Simulation summary

Au2AgIn2Sn (space group P-4m2, #115), (001) biaxial strain, ε = -1.5% | HSE12s | minimum optical phonon frequency ω_min at the Γ point (imaginary modes negative): 41.28 cm-1
In2Al5As4Sb3 (space group R3m, #160) | DFT-r2SCAN | minimum optical phonon frequency ω_min at the Γ point (imaginary modes negative): 27.68 cm-1
ZrTa2Al4 (space group I4/mmm, #139) | DFT-PBEsol | minimum optical phonon frequency ω_min at the Γ point (imaginary modes negative): 105.3 cm-1 | ab-plane electron-phonon resistivity at 300 K: 43.98 μΩ cm | total EPC strength λ: 0.176 | mean free path l_e of conduction electrons at 300 K: 12.08 nm
Y2OSeF2 (space group R-3m, #166) | DFT-HSE06 | minimum optical phonon frequency ω_min at the Γ point (imaginary modes negative): 69.46 cm-1
δ-gallium selenide, uniaxially strained by +1% along [11-20] | rVV10 | minimum optical phonon frequency ω_min at the Γ point (imaginary modes negative): 12.04 cm-1
MgAl2Se4 (space group I-4, #82) | PET-OMat-S (machine-learned potential) | minimum optical phonon frequency ω_min at the Γ point (imaginary modes negative): 79.10 cm-1
Mo3Cu (space group P2/m) | DFT-PBEsol | minimum optical phonon frequency ω_min at the Γ point (imaginary modes negative): 53.89 cm-1
C2GeSi7 (space group Imm2, #44) | PET-OMat-S (machine-learned potential) | minimum optical phonon frequency ω_min at the Γ point (imaginary modes negative): 100.4 cm-1
Mg2PbSe4 (space group I-42m, #121) | DFT-PBEsol | minimum optical phonon frequency ω_min at the Γ point (imaginary modes negative): 60.44 cm-1
Cu2In4SbPSe4 (space group C222, #21) | DFT-r2SCAN | minimum optical phonon frequency ω_min at the Γ point (imaginary modes negative): 44.23 cm-1
WMoPtNi (space group Pmmm) | PET-OMat-S (machine-learned potential) | minimum optical phonon frequency ω_min at the Γ point (imaginary modes negative): 96.01 cm-1
HfZr2PtS8 (space group C2/m, #12) | DFT-PBEsol | minimum optical phonon frequency ω_min at the Γ point (imaginary modes negative): -112.1 cm-1
ZnCd2HgS4 (space group P-42m, #111) | DFT-r2SCAN | minimum optical phonon frequency ω_min at the Γ point (imaginary modes negative): 36.61 cm-1
Ba2SnO4 (space group Fddd) | DFT-HSE06 | minimum optical phonon frequency ω_min at the Γ point (imaginary modes negative): 48.90 cm-1
aluminum sulfide (space group C2/m, #12) | DFT-HSE06 | minimum optical phonon frequency ω_min at the Γ point (imaginary modes negative): 81.90 cm-1
YZrF6 (space group Fm-3m, #225) | DFT-r2SCAN | minimum optical phonon frequency ω_min at the Γ point (imaginary modes negative): 51.09 cm-1